At the PET-MAD, anharmonic (SCPH), on a structure that the potential relaxed and DFT didn't level, Bi2Ti2O7 [P2_1, monoclinic] (temperature: 300) shows an anharmonicity σ, without zero-point motion, at 300 K by SCPH in a learned potential of 0.27. According to PET-OMat, anharmonic (SCPH), on a structure that the potential relaxed and DFT didn't, NaIrSe2 [P-3m1, trigonal] (temperature: 300) has an anharmonicity σ, without zero-point motion, at 300 K by SCPH in a learned potential of 0.18.